compound & space group & case & theory & remark & result \\
\hline
TaSe3 & P21/m & sheet, 2 layers & r2SCAN+D3(BJ) & - & cleavage energy 0.5 J/m^2 \\
TaGaSr2O6 & Fm-3m & neutral O monovacancy (V(O)), 40-atom supercell, elemental reference states & MS-PBEl & doubtful: it includes the strain energy of another functional's geometry & ΔEf 5.2 eV \\
Mo4Se3Te5 & Pm & Br substituting for Se (site 1 of 3), 1 in 6 & rev-vdW-DF2 & - & energy of substitution 0.8 eV \\
V2Ta3N5 & P-6m2 & neutral N monovacancy (v(N)) (site 3 of 3), supercell size: 40 atoms & TASK & - & electronic DOS in a window of about ±0.4 eV centered on the Fermi energy 0.158 states/eV per atom \\
CdPb2S3 & Cmcm & (001) facet, t_film = 11.7 Å & HSE06 & - & ionization potential 4.9 eV \\
Al7BSb8 & Imm2 & - & PBEsol & doubtful: the gap is so narrow that the bands may be inverted & me* 0.21 m_0 \\
ordered Ge0.625Si0.375 & P-4m2 & - & r²SCAN & - & lattice constant a 3.945 Å; unit-cell edge length c 11.15 Å \\
InGaSe3 & P21/m & sheet, 4 layers & GAM & - & electron affinity (EA) 4.7 eV \\
InSb2S4F & - & As-on-Sb substitution (As(Sb)) (5-fold site) in a sheet, substitution level 1/8 & EV93 & - & computed widest DOS gap near the Fermi level EF 2.026 eV; computed ε(lowest unoccupied) − ε(highest occupied) 2.026 eV \\
Ir8Ta & I4/mmm & - & SevenNet-l3i5 (machine-learned potential) & - & shear modulus (VRH average) 114.2 GPa; VRH-averaged elastic modulus E 307.4 GPa; elastic constant C11 510.1 GPa; elastic constant C12 189.2 GPa; elastic constant C13 286.7 GPa; elastic constant C33 446.0 GPa \\
InBi3S6 & Cmc21 & Se-on-S substitution (Se(S)) (site 1 of 4), substitution level 1/24 & HSE06 & doubtful: it includes the strain energy of another functional's geometry & energy of substitution 0.1 eV \\
Ga4B3P7 & Cm & neutral P monovacancy (V(P)) (site 2 of 7), supercell size: 42 atoms & r2SCAN+D3(BJ) & - & total spin magnetic moment of the cell 1 μB; maximum atom-resolved spin moment 0.243 μB \\
HfTiF6 & Fm-3m & - & PBEsol & - & electronic DOS in a window of about ±0.4 eV centered on the Fermi energy 0.447 states/eV per atom; spin polarization near the Fermi level 98.38 %; maximum atom-resolved spin moment 1.328 μB \\
InNa4Br5 & I4/m & (100) facet, t_film = 14.4 Å & r2SCAN+rVV10 & - & surface energy 0.2 J/m^2 \\
Ti2NbC2N & I4mm & - & PBEsol & - & electronic DOS in a window of about ±0.2 eV centered on the Fermi energy 0.350 states/eV per atom; shear modulus (VRH average) 204.7 GPa; VRH-averaged elastic modulus E 498.5 GPa; elastic constant C11 554.7 GPa; elastic constant C12 193.8 GPa; elastic constant C13 140.5 GPa \\
MoTaN & P4/nmm & (110) facet, t_film = 6.5 Å & r²SCAN & - & work function φ 3.8 eV \\